{"formula": "gaseous WO2(NEt2)2⁺", "case": "doublet, cation of: bis(diethylamido)dioxotungsten", "xc": "ωB97X-D3(BJ)", "W partial atomic charge (Hirshfeld) [e]": 0.82, "Hirshfeld atomic charge of each O [e]": -0.31, "least positive Hirshfeld charge on one diethylamido ligand [e]": 0.25, "most positive Hirshfeld charge on one diethylamido ligand [e]": 0.56, "Hirshfeld atomic spin population of tungsten": -0.05, "minimum Hirshfeld spin population on any O atom": 0.00}